{"compound": "TaAsBr", "system": "free-standing 2D crystal", "method": "GGA-PBEsol", "cell parameter a [Å]": 3.438, "mean nearest-neighbour (NN) spacing [Å]": 2.594, "vertical height h between the lowest and highest atoms [Å]": 3.422}
{"compound": "orthorhombic zinc germanium nitride", "space_group": "Pna21, #33", "system": "-1.5% isotropic strain within the (001) plane", "lab value": "unstrained ZnGeN2 (orthorhombic, Pna21): band gap 3.3 eV (direct)", "method": "HSE06@PBE", "calculated smallest direct gap [eV]": 3.227}